Simulation summary

Calculations on a Ga atom (bonded to 4 O at 1.81 to 1.85 Å) in amorphous Ga-Zn oxide (Ga:Zn = 5:1) (defect-free, quenched sample 2) with LAK on r²SCAN geometries (remark: such values missed their lab check; a learned potential made the glass) yield a ⁷¹Ga NMR quadrupolar coupling parameter C_Q of 11.8 MHz.
Calculations on oxygen-site fluorine next to oxygen-site nitrogen in monoclinic zirconium oxide (space group P21/c) (most favourable atomic arrangement for each defect charge) with HSEsol (remark: the pair may not be bound; the supercell may bias an open shell's anisotropy; not checked against measurements) yield a lowest eigenvalue of the elastic dipole tensor in charge state +3, with the Fermi level at the VBM (positive for lattice expansion) of -3.3 eV, a second-largest principal value of the elastic dipole tensor P_ij at q = +3 with the Fermi level at the valence band edge (positive sign for expansion) of 8.1 eV and a largest eigenvalue of the defect force-dipole tensor at charge +3, with the Fermi level at the valence band edge (positive when the defect expands the lattice) of 10.2 eV.
Calculations on SiMe3(NEt2) adsorbed on α-cristobalite SiO2(101) with 2.4 OSiMe3 and 2.4 OH per nm² (undissociated, 0.61 molecules/nm²) with RPBE-D3//r²SCAN+rVV10 (remark: not checked against measurements; one of several forms of this termination) yield an E_ad (negative values indicate attraction to the surface) of -0.60 eV.
With r2SCAN, we obtain for a vacancy of Ti in anatase TiO2 (space group I41/amd) (charge -4, atom: O with 2 Ti at 1.79 to 1.80 Å, 2.3 Å from the defect) a net Bader charge on O in the ground state of -1.05 e and a defect-induced change in the Bader charge on oxygen of 0.11 e.
Calculations on Cu substituting for Al at the Σ5 (210)[001] symmetric tilt grain boundary in L12 Al3Sc (0.89 solute atoms per nm²) with r2SCAN (remark: not checked against measurements) yield a lowest segregation energy relative to the same kind of site in bulk Al3Sc (negative if bound) of -0.63 eV.
With CCSD(T)//ωB97X-D3(BJ), we obtain for the reaction HfH2F2(g) → HfH2F(g) + F(g) (remark: not checked against measurements; a structure keeps a stray imaginary mode) a bond dissociation energy D_0 of 7.28 eV.
Calculations on the gas-phase dissociative electron attachment e⁻ + Ir(hfac) → Ir + hfac⁻ (hfac: hexafluoroacetylacetonato) with B2GP-PLYP-D3(BJ)//ωB97X-D3(BJ) (remark: not checked against measurements; includes a large, rough spin-orbit shift) yield a thermochemical reaction threshold ΔE(0 K) of -0.44 eV.
Calculations on the gas-phase dissociation GaMePh⁻ → GaPh⁻ + CH3 with ωB97M-V//ωB97X-D3(BJ) (remark: not checked against measurements) yield an energy of dissociation at 0 K of 2.50 eV.
With ωB97X-D3(BJ), we obtain for gaseous TaH2F3⁻ (doublet, anion of: trifluorodihydridotantalum) a Ta–H interatomic distance (central atom to ligand) of 1.808 Å, a minimum Ta–F distance between central atom and ligand of 1.915 Å, a longest Ta–F distance from the central atom to a ligand of 1.987 Å, a minimum bond angle θ(F–Ta–F) of 87 °, a maximum bond angle θ(F-Ta-F) of 174 ° and a smallest F–Ta–H valence angle of 92 °.
Calculations on B trapped at a vacancy of W in WSi2 (space group I4/mmm) (B next to 4 Si and 3 W) with PBEsol on rescaled r²SCAN geometries (remark: not checked against measurements) yield a ZPE-uncorrected E_bind(B_i–vacancy) with attraction taken as positive of 0.80 eV and a zero-point-corrected vacancy binding energy E_bind of interstitial B (ZPE from r2SCAN, positive when binding is favorable) of 0.79 eV.
With rev-vdW-DF2, we obtain for an ordered monolayer of the carboxylic acid C11H5F17O2 (R-COOH → RCOO* + ½ H2, R = 1H,1H,2H,2H-perfluorodecyl) on bare Ru(0001) substrate (grafting density 2.27 molecules/nm², 1 per simulation cell) (remark: this kind of calculation missed its lab check) a d_SAM (top uncoated-surface atom to top adsorbate atom, excl. H) of 11.8 Å.
With LDA on rescaled PBEsol geometries, we obtain for the [1-10] step on the (110) surface of ruthenium monoaluminide (space group Pm-3m) (vicinal (2 2 -1), terrace width = 6.0 Å, step height = 1 layer, unreconstructed, minimum-energy edge termination (PBEsol, midpoint μ), CN_min = 7 (Al), Al excess vs bulk + terraces = 0.5 atoms/period) (remark: such dipoles came out smaller than the few measured ones) a dipole moment per step-edge period μ_step (positive for a work function decrease) of 0.121 D.
Calculations on the reaction SiIN(C(CH3)(NCH(CH3)2))(CH(CH3)2)* → SiN(C(CH3)(NCH(CH3)2))(CH(CH3)2)* + I* on Ni/Si-terminated NiSi(111) with harmonic transition-state theory on r²SCAN+rVV10//rev-vdW-DF2 (remark: the same calculation in rev-vdW-DF2 missed its lab check on barriers; the surface itself rearranges; the saddle has no imaginary mode on a rigid slab) yield a log10(k_f/s⁻¹) at 200 °C of 10.8, a log10(k_f/s⁻¹) at 300 °C of 11.3 and a log10(k_f/s⁻¹) at 400 °C of 11.6.
With r²SCAN+rVV10 with HSE06 band edges, we obtain for the chromium interstitial in ZB indium monophosphide (remark: a lower state may be missing; a charge may not be stable; such peaks were too low in GaN) a peak emission energy E_em for electron capture at charge +2 (if radiative) of 1.08 eV.
With PBEsol + Boltzmann transport with a constant mean free path, we obtain for Lu3Pt4 (space group R-3) (r2SCAN lattice parameters and atomic positions) (remark: the same calculation in r2SCAN missed its lab check; the mean Hall coefficient's sign depends on the scattering that is assumed) an ordinary Hall coefficient R_0 at 295 K in a weak field parallel to a (negative for electron-like carriers) of 3.00 ×10⁻¹⁰ m³/C, a normal Hall coefficient at 295 K in a weak magnetic field parallel to c (negative for n-type conduction) of -0.529 ×10⁻¹⁰ m³/C and a directionally averaged low-field Hall coefficient R_0 at T = 295 K of 1.83 ×10⁻¹⁰ m³/C.
Calculations on an O atom (in C8H8O2Ru; bonded to C, and to W of the surface; one of 2 alike) of reacted tricarbonyl(1,3-cyclohexadiene)ruthenium (split into C8H8O2Ru (on W) and CO (on W)) on adsorbate-free W(110) (surface coverage 0.88 nm⁻²) with RPBE ΔSCF on r²SCAN+rVV10 geometries (remark: its lab check passed, but had no case like this; other products may be lower) yield an O 1s BE (vs. E_F, one-point calibration to experiment) of 530.75 eV.
With r²SCAN ΔSCF on r²SCAN+rVV10 geometries, we obtain for a surface N atom (bonded to H and 2 Si; 0.3 Å below the adsorbate-free surface's top heavy atom) beside reacted EtOH (split into C2H5O (on Si) and H (on N)) on bare β-Si3N4(0001) (coverage 0.67 per nm²) (remark: its lab check passed, but had no case like this; the surface is metastable, as it has a lower form; other products may be lower) an E_B(N 1s) (adsorbate-free surface E_vac = 0, calibrated to one experimental line) of 403.40 eV, a N 1s CLS relative to the substrate component of 0.77 eV, an initial-state term of ΔE_B(N 1s) relative to the substrate line of 0.18 eV and a core-hole screening contribution to the N 1s BE shift relative to the substrate signal of 0.59 eV.
With rev-vdW-DF2, we obtain for adsorbed SiClF3 on the Si-terminated (011) surface of MnP-type RhSi (axis convention b < a < c) a d(F–Si) in the adsorbate of 1.58 Å and a d(Si–Cl) in the adsorbate of 2.02 Å.
With PBEsol, we obtain for Re2C (space group P63/mmc) (r2SCAN lattice parameters and atomic positions) a Sharvin conductance per unit area through the (0001) plane of 0.914 ×10¹⁵ S/m², a Sharvin conductance per unit area through the (10-10) plane of 0.510 ×10¹⁵ S/m², a Sharvin conductance per unit area through the (11-20) plane of 0.506 ×10¹⁵ S/m² and a Sharvin conductance per unit area through the (10-11) plane of 0.570 ×10¹⁵ S/m².
With LC-ωPBE-D3(BJ)/SMD//B3LYP-D4, we obtain for the oxidative reaction between the HO2⁻ ion and the Si–H bond of SiH(GeH3)F–H (model cluster for SiGe) in aqueous medium (1 M etchant, +3 explicit H2O, multi-step oxidation) (remark: this method missed its lab check) an effective activation Gibbs energy at 25 °C (maximum rise above the lowest preceding minimum, reactants included) of 92.0 kJ mol⁻¹ and a log10 of the Eyring rate constant per bond (s⁻¹) at 25 °C and 1 M etchant of -3.3.
Calculations on gaseous Bi(SiH3)2 (name: bis(silyl)bismuth) with CCSD(T)//ωB97X-D3(BJ) (remark: not checked against measurements) yield a vertical IP of 7.68 eV, an IP_ad of 7.44 eV, a vertical EA of 1.79 eV, an electron affinity (adiabatic) of 1.93 eV and a vertical electron detachment energy of the anion of 2.08 eV.
With RPBE, we obtain for V on Ti's site in TiSi2 (space group Fddd) (with a the shortest axis and c the longest) (remark: not checked against measurements) a formation energy relative to the most stable V site in the extreme Ti-rich limit, where a native defect has zero formation energy of 0.00 eV, a formation energy relative to the most stable V site in the extreme Si-rich limit, where a native defect has zero formation energy of 0.00 eV and a ΔE_f relative to the most stable V site (midpoint chemical potentials) of 0.00 eV.
With r2SCAN, we obtain for Ta at the Σ11 (113)[1-10] symmetric tilt grain boundary in fcc Cu (substituting on the most open Cu site, one solute atom per 0.85 nm²) (remark: this method missed its lab check) a segregation energy relative to a substitutional site in bulk Cu (negative = favorable segregation) of -0.29 eV.
With rev-vdW-DF2, we obtain for adsorbed SiH4 on Mo(110) with preadsorbed Cl at 8.9 atoms/nm² (supercell area of 1.12 nm²) (remark: this method missed its lab check on clean surfaces; an adsorbed state may be short-lived; it may split as it lands) an adsorption energy, with more negative values meaning stronger binding of -0.18 eV.